Computed values

interstitial H near the interface of monoclinic HfO2(001) on amorphous SiO2 (1.6 Å into the amorphous SiO2 from interface 1, bonded to 1 O at charge +1, bonded to 1 Si at charge -1, Fermi level at the VBM of monoclinic HfO2, against H2 molecules) was studied in r2SCAN (remark: one site in one model; not checked against measurements), where its E_form(q = +1) equals -3.18 eV. Within optB88-vdW//rev-vdW-DF2, adsorbed IrCl(CO)₂ on Al/Ir-terminated IrAl(110) (remark: the same calculation in rev-vdW-DF2 missed its lab check) is found to have a formation energy relative to Ir(s), CH₄(g), H₂O(g), HCl(g) and H₂(g) of 1.74 eV. Within HISS, a peroxide defect formed by hole self-trapping (charge state +2) in amorphous In-Ga-Zn-O (In:Ga:Zn = 10:1:1) (within a few angstroms of one oxygen site at the valence band top, originally bonded to zinc at 1.87 Å and indium at 2.05 and 2.32 Å, Fermi level at the conduction band bottom, relative to the film without the defect) (remark: a learned potential made the glass; not checked against measurements, and a related check on crystals missed; one site in one model) is found to have an E_form, charge state +2 of 3.12 eV. Within RPBE//rev-vdW-DF2, atomic H adsorbed on Si-terminated TiSi(210) (axes b < c < a) (remark: the same calculation in rev-vdW-DF2 missed its lab check) is found to have a formation energy w.r.t. H₂ gas of -0.08 eV. OBO adsorbed on Ru(10-15) was studied in rev-vdW-DF2 (remark: this method missed its lab check), where its ΔE_form with H₂O, BH₃ and H₂ gases as the energy reference equals -3.67 eV. CCHCHCCHO_ads on rhodium (211) was studied in rev-vdW-DF2 (remark: this method missed its lab check), where its ΔE_form with CH₄, H₂O and H₂ gases as the energy reference equals 4.76 eV. a-In-Zn-O (In:Zn = 1:1) containing an O_i defect (site relaxing to a peroxide at q = 0, d(O–Zn) = 2.12 Å and d(O–In) = 2.19 Å on the first O, d(O–In) = 2.25, 2.34, 2.55 Å on the second, E_F = E_CBM, μ_O = ½E(O₂)) was studied in HISS (remark: a learned potential made the glass; not checked against measurements, and a related check on crystals missed; one site in one model), where its E_form, charge state 0 equals 0.60 eV. Within optB88-vdW//rev-vdW-DF2, AlH(hexafluoroacetylacetonate) adsorbed on Ir(111) (hfac: hexafluoroacetylacetonate) (remark: the same calculation in rev-vdW-DF2 missed its lab check; a bond is so stretched that an adsorbate may be little more than its pieces; some starts fell apart, so it may be short-lived) is found to have a formation energy relative to Al(s), H₂O(g), CH₄(g), HF(g) and H₂(g) of 5.07 eV.